First-principles data

[SCAN+rVV10] BaBiSe3 (P-1), neutral antisite Se on the Bi sublattice, 30-atom cell, μi = μi(pure element) (remark: doubtful: it includes the strain energy of another functional's geometry): defect formation enthalpy ΔHf = 1.6 eV
[hybrid DFT (HSE06)] AgSn4Sb5 (I4/mmm), neutral antisite Sn on the Ag sublattice, 50-atom cell, μi = μi(pure element) (remark: doubtful: it includes the strain energy of another functional's geometry): defect formation enthalpy ΔHf = -0.8 eV
[PET-MAD-S 1.6 (machine-learned potential)] Pt7Cu2 (P-31m), neutral vacancy on the Cu sublattice, platinum-rich, 27 atoms/cell: defect formation enthalpy ΔHf = 0.7 eV
[DFT (PBEsol)] Au3Ag7Al (P3), neutral Au vacancy, 33-atom cell, from the pure elements: defect formation enthalpy ΔHf = 1.1 eV
[BEEF-vdW] Mo3VSe4Te4 (P3m1), neutral Te vacancy (site 3 of 4), 36-atom cell, from the pure elements (remark: doubtful: it includes the strain energy of another functional's geometry): defect formation enthalpy ΔHf = 2.2 eV
[MACE-MPA-0 (machine-learned potential)] Cu7BiO12 (Im-3), neutral vacancy on the Cu sublattice (4-fold site), 40-atom cell, μi = μi(pure element): defect formation enthalpy ΔHf = 3.8 eV
[DFT (r2SCAN)] Cr5Ir (P4/mmm), neutral vacancy on the Cr sublattice (14-fold site), chromium-rich, 24 atoms/cell (remark: doubtful): defect formation enthalpy ΔHf = 2.3 eV
[DFT (r2SCAN)] Mn5Co6Si (Immm), neutral antisite Si on the Mn sublattice (site 1 of 3), 24-atom cell, μi = μi(pure element): defect formation enthalpy ΔHf = -1.0 eV
[HSE06+D3(BJ)] SnPt3S4Se4 (P3m1), neutral vacancy on the Se sublattice (site 2 of 4), 36-atom cell, μi = μi(pure element) (remark: doubtful: it includes the strain energy of another functional's geometry): defect formation enthalpy ΔHf = 2.5 eV
[PET-OMat-S (machine-learned potential)] ScIn2CrS6 (R3), neutral antisite Cr on the Sc sublattice, 40-atom cell, μi = μi(pure element): defect formation enthalpy ΔHf = 3.3 eV
[DFT (PBEsol)] Ba2CaUO6 (P21/c), neutral Ba-on-U antisite, 40-atom cell, from the pure elements: defect formation enthalpy ΔHf = 13.4 eV
[MACE-MPA-0 (machine-learned potential)] Rb2Si2Se5 (C2/c), neutral Se vacancy (site 3 of 6), 36-atom cell, from the pure elements: defect formation enthalpy ΔHf = 1.3 eV
[hybrid DFT (HSE06)] VNiGa (P6_3/mmc), neutral antisite Ga on the Ni sublattice, 36-atom cell, μi = μi(pure element) (remark: doubtful: it includes the strain energy of another functional's geometry): defect formation enthalpy ΔHf = 0.5 eV
[DFT-LDA] Au5Ag7 (Pmm2), neutral native Au interstitial, silver-rich, 36 atoms/cell (remark: doubtful: it includes the strain energy of another functional's geometry): defect formation enthalpy ΔHf = 2.5 eV
[MACE-MPA-0 (machine-learned potential)] Ba8Sr6Ir (R-3), neutral C interstitial defect, 30-atom cell, μi = μi(pure element): defect formation enthalpy ΔHf = 1.1 eV
[rev-vdW-DF2] Sr2Pt3AgSn4 (P-4m2), neutral Ag-on-Pt antisite (4-fold site), 30-atom cell, from the pure elements (remark: doubtful: it includes the strain energy of another functional's geometry): defect formation enthalpy ΔHf = 0.7 eV
[r2SCAN+D3(BJ)] InGa2AlSe4 (P3m1), neutral vacancy on the Ga sublattice (site 4 of 4), 48-atom cell, μi = μi(pure element): defect formation enthalpy ΔHf = 2.7 eV
[PET-MAD-S 1.6 (machine-learned potential)] Zr5Sb3 (P6_3/mcm), neutral vacancy on the Zr sublattice (8-fold site), zirconium-rich, 32 atoms/cell: defect formation enthalpy ΔHf = 1.4 eV
[MACE-MPA-0 (machine-learned potential)] SiSn (P3m1), neutral Sn vacancy (site 4 of 4), 32-atom cell, Sn-rich: defect formation enthalpy ΔHf = 2.2 eV
[PET-MAD-S 1.6 (machine-learned potential)] La2Ag4ZnAl3 (C222), neutral native La interstitial, 30-atom cell, μi = μi(pure element): defect formation enthalpy ΔHf = 3.0 eV
[DFT (r2SCAN)] strontium zinc oxide (P3_121), neutral vacancy on the O sublattice, 36-atom cell, μi = μi(pure element): defect formation enthalpy ΔHf = 4.6 eV
[MS0] Ta3Mo (Fm-3m), neutral vacancy on the Ta sublattice (next to 4 Mo and 4 Ta), tantalum-rich, 32 atoms/cell: defect formation enthalpy ΔHf = 3.5 eV
[HSE06+D3(BJ)] Te3As4 (C2/m), neutral As vacancy (site 3 of 4), 42-atom cell, As-rich (remark: doubtful: it includes the strain energy of another functional's geometry): defect formation enthalpy ΔHf = 2.3 eV
[hybrid DFT (HSE06)] Mg3YZn3 (P63/m), neutral Mg-on-Y antisite, 28-atom cell, from the pure elements (remark: doubtful: it includes the strain energy of another functional's geometry): defect formation enthalpy ΔHf = 1.0 eV
[AM05] Mg2YPd4Zn (R-3m), neutral vacancy on the Zn sublattice, 32-atom cell, μi = μi(pure element) (remark: doubtful: it includes the strain energy of another functional's geometry): defect formation enthalpy ΔHf = 2.3 eV
[SevenNet-l3i5 (machine-learned potential)] K3TiTa2O9 (P-3m1), neutral vacancy on the Ta sublattice, 30-atom cell, μi = μi(pure element) (remark: doubtful: the cell, or its vacuum, may be too small for this result): defect formation enthalpy ΔHf = 15.6 eV
[BEEF-vdW] Ni3Zn4 (P6_3/m), neutral C interstitial defect, nickel-rich, 28 atoms/cell (remark: doubtful: it includes the strain energy of another functional's geometry): defect formation enthalpy ΔHf = 2.7 eV
[hybrid DFT (HSE06)] Si7Ge4Sn3 (Cm), neutral vacancy on the Si sublattice (site 3 of 7), 42-atom cell, μi = μi(pure element) (remark: doubtful: it includes the strain energy of another functional's geometry): defect formation enthalpy ΔHf = 2.1 eV
[DFT (PBEsol)] MoPd4 (I4/m), neutral H interstitial defect, palladium-rich, 30 atoms/cell: defect formation enthalpy ΔHf = -0.1 eV
[WC] LaAuCu4 (F-43m), neutral antisite Cu on the Au sublattice, 24-atom cell, μi = μi(pure element) (remark: doubtful: it includes the strain energy of another functional's geometry): defect formation enthalpy ΔHf = 1.2 eV
[r2SCAN+SOC] CuSnSb (P3m1), neutral vacancy on the Sn sublattice, 27-atom cell, μi = μi(pure element) (remark: doubtful: it includes the strain energy of another functional's geometry): defect formation enthalpy ΔHf = 0.7 eV
[r2SCAN+D3(BJ)-ATM] Y3Zr2N4 (P-3m1), neutral antisite Zr on the Y sublattice (6-fold site), 36-atom cell, μi = μi(pure element): defect formation enthalpy ΔHf = 0.3 eV